Computed values

gas-phase reaction HfCpCl3 + Si(OH)(OSiH3)3 → Hf(OSi(OSiH3)3)CpCl2 + HCl, second reactant: a molecular model of a lone silanol; surface modeled: silica by ωB97X-D3(BJ) → Hf-O distance (new bond, first product) 1.94 angstrom, BO_Mayer(Hf–O) of the new bond in product 1 0.99, Hf Hirshfeld charge (first product) 0.64 e, length of the newly formed H–Cl bond in the second product 1.28 angstrom, second-product Mayer bond order for the newly created H–Cl bond 0.99